DFT results

Task: estimate the PBEsol on HSE06 geometries result for the zinc-vacancy pair (Zn_Al–v_N) in wurtzite AlN (charge +1, spin 1/2, about Cs symmetry, nucleus: Al with 4 N at 1.88 to 1.91 Å, 2.99 Å from the atom with the most spin, mean of 2 alike) (remark: the isotropic part lacks core polarization).
Answer: isotropic hyperfine parameter a for ²⁷Al 6.79 MHz and b(²⁷Al) = (A∥ − A_iso)/2 0.47 MHz

Task: estimate the DD-PBE0 on HSE06 geometries result for the magnesium-nitrogen pair (Mg_Al–N_O) in alpha-Al2O3 (charge 0, spin 1, about C1 symmetry, nucleus: Al with 5 O at 1.83 to 1.96 Å and 1 N at 1.93 Å, 1.93 Å from the atom with the most spin) (remark: the isotropic part lacks core polarization).
Answer: isotropic hyperfine parameter a for ²⁷Al -17.0 MHz and b(²⁷Al) = (A∥ − A_iso)/2 2.10 MHz